{"compound": "reaction Ru(acac)3* → Ru(acac)2* + acac* on Ru(0001) precovered with 3.8 NH per nm²", "system": "1.59 nm² cell, acac: acetylacetonate", "method": "optB88-vdW//rev-vdW-DF2", "remark": "the same calculation in rev-vdW-DF2 missed its lab check on clean surfaces' barriers; the barrier may be too high, as the path starts above the reactants' lowest state; DFT didn't follow the whole path; the clean surface's value is doubtful", "energy of the transition state less that on the clean surface, both relative to the gas [eV]": 1.18}
{"compound": "reaction MoO2(acac)2* → MoO2(CH3C(O)CC(CH3)O)(acac)* + H* on Mo(110) precovered with 11.4 Si per nm²", "system": "1.75 nm² cell, acac: acetylacetonate", "method": "rev-vdW-DF2", "remark": "this method missed its lab check on clean surfaces' barriers; the barrier may be too high, as the path starts above the reactants' lowest state; it binds differently on the clean surface", "energy of the transition state less that on the clean surface, both relative to the gas [eV]": 3.94}